At the r2SCAN+rVV10 level, the reaction O-TaCl4* + Si2H6 → O-TaHCl3* + SiH2(SiH3)Cl (ligand swap with a co-reactant; following O-H* + TaCl5 → O-TaCl4* + HCl; the grafted Ta is bonded to one O and one OH of the surface) on hydroxylated α-cristobalite SiO₂(101) with 4.9 single silanols per nm² (surface cell area 1.63 nm²) shows a length of the new Ta-H bond in the product of 1.73 Å.